With HSE06 on r²SCAN+rVV10 geometries, we obtain for Pca2₁ ZrO2 with 3.12% Ca on cation sites, compensated by vacancies on 1.56% of O sites ((001) film at 0% biaxial strain, one quasi-random Zr31CaO63 cell, lowest unconstrained path found for polarization reversal in 32 formula units) a calculated band gap (at the transition state) of 5.49 eV.

Calculations on Mg/Si co-substituted wurtzite AlN with cation-site fractions of 25% Mg and 25% Si (stress-free, one quasi-random Al24Mg12Si12N48 cell, lowest unconstrained path found for polarization reversal in 48 formula units) with HSE06 on r²SCAN+rVV10 geometries yield a calculated band gap (at the transition state) of 3.71 eV.

With HSE06 on r²SCAN+rVV10 geometries, we obtain for tetragonal (P42/nmc) HfO2 with Ce on 9.38% of the cation sites (stress-free, one quasi-random Hf29Ce3O64 cell) (remark: not checked against measurements) a calculated band gap (counting any defect levels) of 4.11 eV.

Calculations on wz-AlN with a cation-site Sc concentration of 25% (stress-free, one quasi-random Al36Sc12N48 cell) with r²SCAN+rVV10 (remark: the same calculation in HSE06 missed its lab check) yield a calculated band gap (counting any defect levels) of 3.93 eV.

Calculations on wz-Al0.67Sc0.33N with a cation-site B concentration of 16.7% ((0001) film at 0% biaxial strain, one quasi-random Al24Sc16B8N48 cell, lowest unconstrained path found for polarization reversal in 48 formula units) with HSE06 on r²SCAN+rVV10 geometries yield a calculated band gap (at the transition state) of 3.28 eV.

With GGA-PBEsol, we obtain for polar orthorhombic (Pca21) HfO2 with Lu on 12.5% of the cation sites and compensating vacancies on 3.12% of the O sites (stress-free, one quasi-random Hf28Lu4O62 cell) (remark: not checked against measurements) a calculated band gap (counting any defect levels) of 3.79 eV.

Calculations on monoclinic (P21/c) ZrO2 with In on 12.5% of the cation sites and Ta on 12.5% of the cation sites (stress-free, one quasi-random Zr24In4Ta4O64 cell) with r²SCAN (remark: not checked against measurements) yield a calculated band gap (counting any defect levels) of 3.81 eV.

Calculations on wz-Zn0.67Mg0.33O with a cation-site Be concentration of 8.33% (stress-free, one quasi-random Zn28Mg16Be4O48 cell, uniform polarization reversal through the layered hexagonal structure) with HSE06 on r²SCAN+rVV10 geometries yield a calculated band gap (at the transition state) of 3.42 eV.

With HSE06 on r²SCAN+rVV10 geometries, we obtain for polar orthorhombic ZrO2 (space group Pca2_1) with 6.25% of the cations replaced by Gd and 6.25% by Nb (stress-free, one quasi-random Zr28Gd2Nb2O64 cell, uniform polarization reversal with oxygen crossing the cation planes, through Pbcm) (remark: 4f levels left out) a calculated band gap (at the transition state) of 4.75 eV.

With LDA, we obtain for Ruddlesden-Popper Sr3Ti2O7 with 2 Al for Ti and 1 O vacancy in 2 formula units (lowest arrangement found, stress-free, space group Cmmm) (remark: not checked against measurements) a calculated band gap of 2.63 eV.

With HSE06 on r²SCAN+rVV10 geometries, we obtain for monoclinic (P21/c) Hf0.5Zr0.5O2 with La on 3.12% and Al on 3.12% of cation sites and compensating vacancies on 1.56% of O sites (stress-free, one quasi-random Hf15Zr15LaAlO63 cell) (remark: not checked against measurements) a calculated band gap (counting any defect levels) of 4.97 eV.

Calculations on anatase-type TiO2 with Ti-site co-doping by 2 In and 2 Sb per 8 formula units (lowest arrangement found, stress-free, space group P2221) with HSE06 on r²SCAN+rVV10 geometries (remark: not checked against measurements) yield a calculated band gap of 4.48 eV.

Calculations on AlN with 33.3% cation-site Sc doping in the layered-hexagonal (h-BN-type) phase, layers held planar (clamped to the wurtzite phase's (0001) plane at 0% biaxial strain, one quasi-random Al32Sc16N48 cell) with r²SCAN (remark: the same calculation in HSE06 missed its lab check) yield a calculated band gap (counting any defect levels) of 1.75 eV.

Calculations on wurtzite-structure Al0.83Sc0.17N with 6.25% anion-site occupancy by oxygen and 2.08% charge-compensating metal-site vacancies (stress-free, one quasi-random Al39Sc8N45O3 cell) with r²SCAN+rVV10 (remark: the same calculation in HSE06 missed its lab check) yield a calculated band gap (counting any defect levels) of 3.99 eV.

With HSE06 on r²SCAN+rVV10 geometries, we obtain for cerium-doped HfO2, orthorhombic, space group Pbcn (No. 60), 6.25% cation-site doping (stress-free, one quasi-random Hf30Ce2O64 cell) (remark: not checked against measurements) a calculated band gap (counting any defect levels) of 4.22 eV.

With HSE, we obtain for wurtzite AlN with Ge on 6.25% of the cation sites and compensating vacancies on 2.08% of the cation sites (stress-free, one quasi-random Al44Ge3N48 cell) (remark: this method missed its lab check) a calculated band gap (counting any defect levels) of 3.98 eV.